Simulation summary

We ran SevenNet-0 (machine-learned potential) on GdAgO2 (R-3m) and found that its formation energy from the elements is -2.23 eV/atom.
We ran rVV10 on NiGa2S4 (C2/m) (-3% uniaxial strain along [010]) and found that its magnetic moment is 0.00 Bohr magnetons per atom.
When NiPtSb2 (P-3m1) is calculated with r2SCAN-L, the formation energy from the elements is -0.32 eV/atom.
When Mn3CrAl2B4 (Cm) is calculated with PBEsol, the formation energy from the elements is -0.53 eV/atom.